| Formula | System | Functional | Remark | Result |
|---|---|---|---|---|
| α-cristobalite SiO2(101) with 4.9 single silanols per nm² | etch step (*O)3Si(NH2) + HCl(g) → (*O)2SiCl(NH2) + *OH (HCl breaking the Si-O back bond), 1.63 nm² cell | r2SCAN+rVV10 | not checked against measurements | adsorption energy before reaction (negative if bound) -0.39 eV; reaction energy (from the separated reactants to the product) 1.00 eV; reaction energy (from the separated reactants to the product, at the best site found) 0.04 eV |
| scission of surface-bound CHCCHC into surface-bound CCHC and CH on Ni(111) | - | harmonic transition-state theory on optB88-vdW//rev-vdW-DF2 | the same calculation in rev-vdW-DF2 missed its lab check on barriers | log10 of the forward rate constant in s⁻¹ (200 °C) -0.1; log10 of the forward rate constant in s⁻¹ (300 °C) 2.1; log10 of the forward rate constant in s⁻¹ (400 °C) 3.7; log10 of the backward rate constant in s⁻¹ (300 °C, per site at unit coverages) 5.4 |